## orthorhombic Ga$_{5}$NPAs$_{3}$ [Imm2], (100) surface plane, 7.6 Å thick layer
WC results
remark: doubtful: it includes the strain energy of another functional's geometry
surface formation energy: 0.68 J/m²

## hexagonal Laves phase Be$_{2}$W, neutral antisite Be on the W sublattice, supercell size: 36 atoms
rSCAN results
density of states N(E) averaged over approximately E$_{F}$ ± 0.4 eV: 0.247 states/eV per atom

## V2Ir3Zn [P4/mmm], (110) surface, 7.9 Å film
r²SCAN+SOC results
vacuum work function: 4.98 eV

## CsCl-type RuSi
WC results
density of states N(E) averaged over approximately E$_{F}$ ± 0.4 eV: 0.149 states/eV per atom

## triclinic Zn$_{4}$AlIn$_{3}$N$_{4}$O$_{4}$ [P1]
MACE-MPA-0 (machine-learned potential) results
Hill shear modulus: 45.63 GPa
isotropic Young's modulus in the Voigt–Reuss–Hill (VRH) scheme: 120.3 GPa
max. Γ phonon freq. (computed cell): 659.9 cm^-1
mixing energy relative to ZnAlNO and ZnInNO in the Pca21 structure: 14.01 meV/atom
Poisson's ratio ν$_{H}$ in the Hill approximation: 0.318
aggregate compressional wave velocity V$_{P}$: 5.429 km/s

## HgS [Pmn21], (100) surface, 9.6 Å film
DFT-LDA results
remark: doubtful: it includes the strain energy of another functional's geometry
surface formation energy: 0.12 J/m²

## Ca$_{2}$Ni$_{2}$Ge, (100)-cut slab, around 9 Å in thickness, indices relative to the ordered structure's axes, outermost Ca exchanged for Sr
r2SCAN meta-GGA results
vacuum work function: 2.44 eV

## rhombohedral YCd$_{2}$SbO$_{6}$ [R3], P substituting for Sb, 1 of 4 replaced
r²SCAN+D3(BJ)-ATM results
substitution energy: -0.36 eV